Within PET-OMat-S (machine-learned potential), rhombohedral N1 Si1 Ti1 Zr1 in R3m, no. 160 is found to have a second-order elastic constant C44 of 30.74 GPa, a Poisson's ratio (Voigt–Reuss–Hill average) of 0.376, a v_L (polycrystal) of 6.286 km/s, a v_t (polycrystal) of 2.804 km/s and a Debye temperature (elastic) of 389.1 K.